Computed values

Sn2NaSb2 (R-3m) by r2SCAN+rVV10 → absorption cross section per unit volume of a small sphere in water from 400 to 700 nm 7.5 μm²/μm³, absorption cross section per unit volume of a small sphere in water from 700 to 1350 nm 4.1 μm²/μm³
PdPtAuZn (F-43m) by r²SCAN → Pd 4d PDOS at EF (states/eV/Pd atom) 0.24, Pt 5d PDOS at EF (states/eV/Pt atom) 0.23, Au 5d PDOS at EF (states/eV/Au atom) 0.097, Zn 3d PDOS at EF (states/eV/Zn atom) 0.006
C6H20CuNiO16 (P-1) by HSE06 → largest sphere-integrated Ni moment magnitude 1.75 μ_B, largest sphere-integrated Cu moment magnitude 0.78 μ_B
Au2Ir3La6 (C2/m) by r²SCAN → imaginary part of the interband dielectric function at 3 eV 12, imaginary part of the interband dielectric function at 5 eV 6.8
K2CaP4O12 (I-4) by r2SCAN + SOC → r2SCAN-calculated gap including spin-orbit effects 6.60 eV
Pd8Pt2Ag (C2/m) by r²SCAN → elastic constant C46 -3.7 GPa
La2FeCo2 (Immm) by r²SCAN → average Bader charge of La 1.10 e, average Bader charge of Fe -0.34 e, average Bader charge of Co -0.94 e
WNa3N3 (Cc) by r²SCAN → per-atom electron population of the occupied W(5d) states 3.6, W 5d-band center vs. VBM (occupied states) -3.43 eV, per-atom electron population of the occupied N(2p) states 4.3, N 2p-band center vs. VBM (occupied states) -1.99 eV